Simulation summary

When Sb2Te3 (R-3m) (tetradymite structure, in shear on (0001) along [1-100], other stresses relaxed) is calculated with r2SCAN+rVV10, the interatomic distance of the most elongated Sb-Te neighbor pair at 7% applied shear strain is 3.006 Å.